Calculated properties

At the PET-OMat-S (machine-learned potential) level, Sb$_3$Al$_2$N$_5$ [I$\bar{4}$m2, no. 119] shows a lowest optical-branch frequency at the BZ center (negative for an imaginary mode) of -33.32 cm-1.

According to PBEsol+D3(BJ), In2GaP3 [P3m1] (-2.25% biaxial strain in the (0001) plane) has a volume per atom of 22.4 Å³ per atom.

At the SCAN level, chalcopyrite LiInS$_2$ (remark: doubtful: it includes the strain energy of another functional's geometry) shows a formation energy from the elements of -1.14 eV/atom.

At the r²SCAN level, LaMnAsO6 [P312] shows a harmonic average of the effective mass of holes over crystal directions of 2.354 m₀ and a largest single-site spin moment (m$_{max}$) of 2.617 Bohr magnetons.

At the PBEsol level, Ir$_5$Pt [Cmmm, no. 65] (remark: without LO-TO splitting) shows a maximum zone-center phonon frequency (no LO-TO splitting) of 199 cm-1.

At the BLYP level, PtPbAsO$_6$ [P312, no. 149] shows a lowest optical-branch frequency at the BZ center (negative for an imaginary mode) of 79.12 cm-1.

At the r²SCAN level, NiB [I4$_1$/amd, no. 141] shows a density of states N(E) averaged over approximately E$_F$ ± 0.2 eV of 0.552 states/eV per atom and a ΔE (vs. Cmcm phase) of 18.06 meV per atom.

At the r²SCAN+rVV10 level, Rb$_6$H$_4$IBr [C2/m, no. 12] shows an effective mass of electrons of 0.49 m₀.

According to PBEsol, LaScO$_3$ [P$\bar{6}$m2, no. 187] has an effective mass of electrons of 0.52 m₀.

At the optB88-vdW level, ordered ZnS$_{0.5}$Se$_{0.5}$ [R3m, no. 160] ((0001) biaxial strain, ε = +1%) shows a volume per atom of 22.4 Å³ per atom.

At the r²SCAN+D4 level, AgNCO [Cmcm, no. 63] shows a formation energy from the elements of 0.34 eV/atom.

At the HSE06+D3 level, Hf$_2$ZrS$_3$Se$_3$ [P3m1, no. 156] shows a volume per atom of 24.3 Å³ per atom.

At the LDA level, RbCaH$_2$F [P4/mmm, no. 123] (uniaxially strained by +1.6% along [100], zero transverse strain) shows an ε$_∞$ (isotropic average) of 2.915 and an orientationally averaged refractive index in the long-wavelength limit of 1.707.

At the MACE-MPA-0 (machine-learned potential) level, Ba$_3$Sc$_2$O$_7$ [I4/mmm, no. 139] shows a volume per atom of 16.1 Å³ per atom.

According to PBEsol, NiGe [P6/mmm, no. 191] has a theoretical band-gap energy of 0.00 eV.

At the r²SCAN level, La$_2$Y$_2$O$_4$TeSe [Amm2, no. 38] ((001) biaxial strain, ε = +2%) shows a strain energy of 9.203 meV per atom and a mean in-plane stress σ$_∥$ (positive = tensile) of 3.562 GPa.